First-principles data

At the DFT (PBEsol) level, FeTe6Zn5 (P3m1) shows a density of states within about 0.4 eV of the Fermi level of 0.325 states/eV per atom, a spin polarisation near the Fermi level of -76.33 % and a largest spin moment on one atom of 3.059 μB.
At the DFT (PBE) level, TaTe8W (P422) shows a lattice constant a of 6.640 Å, a lattice constant c of 6.882 Å, a density of 7.582 g/cm³ and a mean distance to the nearest neighbour of 2.854 Å.